Calculated properties

ordered CdS0.8Se0.2 [R3m]; MACE-MPA-0 (machine-learned potential); volume per atom: 27 Å3/atom
NbW2Ge3Si3 [I4mm], +1% isotropic strain within the (100) plane; DFT-r2SCAN; volume per atom: 15 Å3/atom